First-principles data

[r²SCAN] tetragonal Al2MgSi2 [P4_2/nmc, No. 137]: average volume per atom = 21.4 Å^3/atom
[r2SCAN+U] triclinic Cr4Li3O8 [P1, No. 1]: E(lowest non-altermagnetic order) − E(lowest altermagnetic order) = -3.5 meV per magnetic atom
[r²SCAN] Sc2Ag [I4/mmm]: computed VBM–CBM gap = 0.00 eV
[HSE] FrRb2As [Fm-3m]: computed VBM–CBM gap = 0.92 eV
[r²SCAN] orthorhombic Pd3Si3Ti [Immm, No. 71]: crystal density = 7.32 g/cc, decomposition energy ΔE_d (compound minus competing phases) = 74 meV atom⁻¹, cohesive energy = 5.02 eV atom⁻¹, electronic density of states at the Fermi level N(E_F) = 0.29 per eV per atom
[r²SCAN] cubic HfPt6V [Fm-3m, No. 225]: computed VBM–CBM gap = 0.00 eV
[r²SCAN] orthorhombic gallium oxide [Pbcn, No. 60]: modulus of rigidity = 108 GPa, Young modulus = 281 GPa [lab value: Ga2O3 (β, C2/m): shear modulus = 88 GPa (Voigt average from measured single-crystal stiffnesses), Young's modulus = 228 GPa (Voigt average from measured single-crystal stiffnesses)]
[r²SCAN] orthorhombic Ca2PY [Ibam, No. 72]: average volume per atom = 33.5 Å^3/atom
[r²SCAN] CsSbO2 [C2/c]: modulus of rigidity = 13 GPa, Young modulus = 32 GPa
[r2SCAN+DMFT at 600 K with a fixed double counting, paramagnetic] hexagonal FeLa3Tl [P6_3/mmc, No. 194], double counting: fixed, bands: r2scan, kelvin: 600: gap in the paramagnetic DMFT spectral function = 0.0 eV, mass enhancement m*/m from DFT+DMFT = 1.30, γ per formula unit (DMFT) = 9.4 mJ/(mol K²), largest long-time local moment (z component, paramagnetic DMFT) = 0.41 μB, maximum DMFT instantaneous local moment √⟨m_z²⟩ = 1.78 μB
[r2SCAN+rVV10] orthorhombic Ni4Pd [Immm, No. 71]: formation energy = 0.04 eV atom⁻¹
[r2SCAN+rVV10] monoclinic AsScSe2V [P2_1/m, No. 11]: average volume per atom = 21.8 Å^3/atom